{"formula": "PdIn", "sg": "Cmcm", "xc": "r²SCAN", "nearest neighbours (Pd–In) [Å]": 2.74}
{"formula": "trigonal Mn3Si2Te6", "sg": "P-31c, #163", "xc": "r²SCAN+rVV10", "nearest neighbours (Si–Si) [Å]": 2.36, "nearest neighbours (Si–Te) [Å]": 2.52, "nearest neighbours (Mn–Te) [Å]": 2.87}
{"formula": "hexagonal ScPt2Zn3 intermetallic", "sg": "P6/mmm, #191", "xc": "r²SCAN", "nearest neighbours (Zn–Zn) [Å]": 2.55, "nearest neighbours (Pt–Zn) [Å]": 2.60, "nearest neighbours (Sc–Pt) [Å]": 2.95}
{"formula": "monoclinic La3Co4Zn2 intermetallic", "sg": "C2/m, #12", "xc": "r²SCAN", "nearest neighbours (Co–Co) [Å]": 2.38, "nearest neighbours (Co–Zn) [Å]": 2.44, "nearest neighbours (La–Co) [Å]": 2.70}